Computed values

DFT (r2SCAN) predicts that trigonal Sc2Se (P-3m1) has an interband ε2 at 3 eV of 8.2 and an interband ε2 at 5 eV of 7.1.

DFT (r2SCAN) predicts that cubic NbOSc3 (Pm-3m) has an interband ε2 at 0.5 eV of 59, an interband ε2 at 0.75 eV of 28, an interband ε2 at 1 eV of 26, an interband ε2 at 1.25 eV of 20, an interband ε2 at 1.5 eV of 21 and an interband ε2 at 2 eV of 17.

DFT (r2SCAN) predicts that orthorhombic Ag2BaGaIn (Imm2) has an interband ε2 at 0.5 eV of 22, an interband ε2 at 0.75 eV of 31, an interband ε2 at 1 eV of 31, an interband ε2 at 1.25 eV of 27, an interband ε2 at 1.5 eV of 27 and an interband ε2 at 2 eV of 18.

DFT (r2SCAN) gives hexagonal AlN3Sc4 (P6_3/mmc) an interband ε2 at 0.5 eV of 8.3, an interband ε2 at 0.75 eV of 21, an interband ε2 at 1 eV of 19, an interband ε2 at 1.25 eV of 19, an interband ε2 at 1.5 eV of 13 and an interband ε2 at 2 eV of 6.9.